Calculated properties

| Compound | Symmetry | System | Functional | Remark | Formation energy with the Fermi level at midgap [eV] | Favoured charge state with the Fermi energy at the middle of the band gap [e] | Defect formation energy of the 0 charge state for EF at the valence band edge [eV] | Defect formation energy of the -1 charge state for EF at the valence band edge [eV] |
|---|---|---|---|---|---|---|---|---|
| CuAu-ordered GaAlAs2 | P-4m2 | Sn on As's site, an ordered alloy, with the pure elements as reservoirs | HSE06 | a lower state may be missing; not checked against measurements | 2.16 | -1 | 2.57 | 3.08 |